hexagonal IrMn3 (P63/mmc) / LDA / density of states within about 0.2 eV of the Fermi energy 1.037 states/eV per atom
monoclinic Hg5Se4Te4Zn3 (Cm), ordered Cm structure with 58% unlike-atom pairs / LDA (remark: doubtful: it includes the strain energy of another functional's geometry) / formation energy -0.26 eV/atom
HfZr2SiC4 (P3m1) / SevenNet-l3i5 (machine-learned potential) / average volume per atom 15.1 Å³/atom
monoclinic AgCu8 (C2/m) / PET-OMat-S (machine-learned potential) / Debye temperature from elastic constants 303.7 K
tetragonal B2CPt2Y (I4/mmm) / rev-vdW-DF2 / density of states within about 0.2 eV of the Fermi energy 0.356 states/eV per atom
Co4CuIn3 (P3m1) / MACE-MPA-0 (machine-learned potential) / polycrystalline shear modulus in the Voigt-Reuss-Hill approximation 26.53 GPa / VRH-averaged elastic modulus E 72.75 GPa / elastic tensor component C11 105.3 GPa / elastic tensor component C12 80.32 GPa / elastic tensor component C13 82.65 GPa / elastic tensor component C33 168.5 GPa
monoclinic Ga6InP4Sb3 (Cm), under uniaxial strain of +1.5% in the [010] direction / WC / energy relative to the unstrained structure 1.482 meV per atom / stress along the uniaxial loading direction (positive for tension) 1.386 GPa
AuSnSb (P213), +1% biaxial strain in the (001) plane / r²SCAN / density of states within about 0.4 eV of the Fermi energy 0.393 states/eV per atom / energy relative to the unstrained structure 2.508 meV per atom / direction-averaged in-plane stress σip (positive for tension) 1.532 GPa
monoclinic Hf2S4Se2W (Cm) / rev-vdW-DF2 / formation energy -1.19 eV/atom
cubic GaIr2Ti (Fm-3m) / LDA / average volume per atom 14.0 Å³/atom
MnB4 (Pnnm), +1.5% uniaxial strain along [100] / r²SCAN / lattice constant a 4.664 Å / length of lattice vector b 5.327 Å / lattice constant c 2.928 Å / D_calc 4.482 g/cc / mean nearest-neighbour distance 1.770 Å / minimum distance from B to its nearest neighbors 1.710 Å [lab value: unstrained MnB4 (monoclinic): density = 4.45 g/cm³ (theoretical density)]
LaPdAs (I41md) / r²SCAN / elastic tensor component C44 29.78 GPa / ν_VRH 0.341 / polycrystalline longitudinal elastic wave velocity vl 4.360 km s⁻¹ / transverse wave speed cT in a polycrystalline solid 2.144 km s⁻¹ / Debye temperature from elastic constants 252.9 K
tetragonal Cu2GeHf2Sb2Si (P-4m2) / PET-OMat-S (machine-learned potential) / B0 104 GPa
tetragonal Al4CuPt2 (I4/mmm) / r²SCAN / density of states within about 0.2 eV of the Fermi energy 0.295 states/eV per atom / polycrystalline shear modulus in the Voigt-Reuss-Hill approximation 65.95 GPa / VRH-averaged elastic modulus E 170.0 GPa / elastic tensor component C11 253.3 GPa / elastic tensor component C13 94.74 GPa / elastic tensor component C33 213.9 GPa
orthorhombic N (Immm) / rev-vdW-DF2 / longest N–X distance (X = first-shell neighbor) 1.111 Å
monoclinic MoTaV8 (C2/m) / PBEsol / density of states within about 0.2 eV of the Fermi energy 1.389 states/eV per atom